Crystal  System  Functional  Remark  Result
monoclinic HfO2(-111), hydroxylated with 2.3 singly coordinated (terminal) OH and 2.3 bridging OH per nm²  ordered monolayer of the silanetriol C8H20O3Si (O-H* + R-Si(OH)3 → O-Si(OH)2R* + H2O, R = octyl), 4.58 molecules per nm², 2 per cell  r²SCAN+rVV10 on rev-vdW-DF2 geometries  this kind of calculation missed its lab check; such changes were mostly too negative; the silanes aren't cross-linked  Φ_coated − Φ_uncoated (step in E_vac at zero band bending) -0.98 eV
clean Ir(111)  ordered monolayer of the thiol C7H8S (R-SH → RS* + ½ H2, R = benzyl), 3.93 molecules per nm², 2 per cell  optB88-vdW on rev-vdW-DF2 geometries  this kind of calculation missed its lab check; such changes were mostly too negative; noisy by about 0.05 eV  work function change upon coating -1.86 eV
bare Rh(111)  ordered monolayer of the carboxylic acid C11H5F17O2 (R-COOH → RCOO* + ½ H2, R = 1H,1H,2H,2H-perfluorodecyl), 2.68 molecules per nm², 1 per cell  r²SCAN+rVV10 on rev-vdW-DF2 geometries  this kind of calculation missed its lab check; such changes were mostly too negative  work function change upon coating -0.81 eV
clean Au(111)  ordered monolayer of the sulfonic acid C8H18O3S (R-SO3H → RSO3* + ½ H2, R = octyl), 3.92 molecules per nm², 2 per cell  r²SCAN+rVV10 on rev-vdW-DF2 geometries  this kind of calculation missed its lab check; such changes were mostly too negative; without the herringbone reconstruction  work function change upon coating -0.06 eV
adsorbate-free rutile-type SnO2(110)  ordered monolayer of the amine C8H19N (R-NH2 → RNH2*, R = octyl), 4.66 molecules per nm², 2 per cell  rev-vdW-DF2  this kind of calculation missed its lab check; sensitive to the slab's thickness; such changes were mostly too negative; not every molecule is bonded to the surface  Φ_coated − Φ_uncoated (step in E_vac at zero band bending) -2.09 eV
bare β-Ga2O3(010)  ordered monolayer of the phosphonic acid C4H11O3P (R-PO(OH)2 → RPO3H* + H*, R = butyl, H* on a surface anion), 4.37 molecules per nm², 3 per cell  rev-vdW-DF2  this kind of calculation missed its lab check; such changes were mostly too negative; protons moved, so the layer isn't quite the equation's product  Φ_coated − Φ_uncoated (step in E_vac at zero band bending) -1.21 eV
clean Ta(110)  ordered monolayer of the phosphonic acid C11H25O3P (R-PO(OH)2 → RPO3H* + ½ H2, R = undecyl), 4.35 molecules per nm², 1 per cell  r²SCAN+rVV10 on rev-vdW-DF2 geometries  this kind of calculation missed its lab check; such changes were mostly too negative  work function change upon coating -2.69 eV
adsorbate-free rutile-type TiO2(110)  ordered monolayer of the thiol C11H22S (R-SH → RS* + H*, R = undec-10-enyl, H* on a surface anion), 2.61 molecules per nm², 1 per cell  rev-vdW-DF2  this kind of calculation missed its lab check; sensitive to the slab's thickness; such changes were mostly too negative; protons moved, so the layer isn't quite the equation's product  Φ_coated − Φ_uncoated (step in E_vac at zero band bending) -1.21 eV
bare tetragonal SrTiO3(001), SrO-ended  ordered monolayer of the alcohol C4H10O (R-OH → RO* + H*, R = butyl, H* on a surface anion), 4.95 molecules per nm², 3 per cell  BEEF-vdW on rev-vdW-DF2 geometries  this kind of calculation missed its lab check; such changes were mostly too negative  Φ_coated − Φ_uncoated (step in E_vac at zero band bending) 1.98 eV
uncoated wurtzite-phase ZnO (10-10)  ordered monolayer of the phosphonic acid C12H24F3O3P (R-PO(OH)2 → RPO3H* + H*, R = 12,12,12-trifluorododecyl, H* on a surface anion), 2.39 molecules per nm², 2 per cell  BEEF-vdW on rev-vdW-DF2 geometries  this kind of calculation missed its lab check; such changes were mostly too negative; protons moved, so the layer isn't quite the equation's product  Φ_coated − Φ_uncoated (step in E_vac at zero band bending) 1.01 eV
hydroxylated α-Al2O3(0001) (15.3 bridging OH/nm²)  ordered monolayer of the aminosilane C10H12F5NSi (O-H* + R-SiMe2(NMe2) → O-SiMe2R* + HNMe2, R = pentafluorophenyl), 2.56 molecules per nm², 2 per cell  BEEF-vdW on rev-vdW-DF2 geometries  this kind of calculation missed its lab check; such changes were mostly too negative  Φ_coated − Φ_uncoated (step in E_vac at zero band bending) 1.55 eV
bare rutile GeO2(110)  ordered monolayer of the sulfonic acid C18H38O3S (R-SO3H → RSO3* + H*, R = octadecyl, H* on a surface anion), 2.8 molecules per nm², 1 per cell  r²SCAN+rVV10 on rev-vdW-DF2 geometries  this kind of calculation missed its lab check; sensitive to the slab's thickness; such changes were mostly too negative  Φ_coated − Φ_uncoated (step in E_vac at zero band bending) -1.96 eV
bare W(110)  ordered monolayer of the carboxylic acid C7HF5O2 (R-COOH → RCOO* + ½ H2, R = pentafluorophenyl), 3.54 molecules per nm², 2 per cell  BEEF-vdW on rev-vdW-DF2 geometries  this kind of calculation missed its lab check; such changes were mostly too negative; a carboxylate has bent over, and binds through its carbon too  work function change upon coating 0.07 eV
uncoated AlN(10-10) substrate  ordered monolayer of the thiol C12H23F3S (R-SH → RS* + H*, R = 12,12,12-trifluorododecyl, H* on a surface anion), 2.59 molecules per nm², 2 per cell  BEEF-vdW on rev-vdW-DF2 geometries  this kind of calculation missed its lab check; such changes were mostly too negative  Φ_coated − Φ_uncoated (step in E_vac at zero band bending) 0.03 eV
clean Ni(111)  ordered monolayer of the thiol C11H22S (R-SH → RS* + ½ H2, R = undec-10-enyl), 4.81 molecules per nm², 1 per cell  rev-vdW-DF2  this kind of calculation missed its lab check; such changes were mostly too negative  work function change upon coating -1.76 eV
uncoated RuAl(110) substrate  ordered monolayer of the amine C12H27N (R-NH2 → RNH2*, R = dodecyl), 5.32 molecules per nm², 2 per cell  BEEF-vdW on rev-vdW-DF2 geometries  this kind of calculation missed its lab check; r2SCAN+rVV10's magnetism here may be an artefact; such changes were mostly too negative; its size may be too small, as electrons may leak into the layer  work function change upon coating -3.05 eV